DFT results

DFT (r2SCAN) predicts that a Zn atom (bonded to 4 O; to 5 O without the defect; 3.91 Å from the defect) at an O vacancy (charge 0; the missing O was bonded to 1 In, 1 Ga and 2 Zn; nearest metals Zn at 1.8 Å, Ga at 1.9 Å, In at 2.0 Å, Zn at 2.5 Å and Zn at 3.7 Å) in a-InGaZnO4 (cooling rate 270 K/ps) (remark: such values missed their lab check; a learned potential made the glass) has a quadrupole coupling C_Q of ⁶⁷Zn of 27.4 MHz and a field-gradient asymmetry η of 0.46.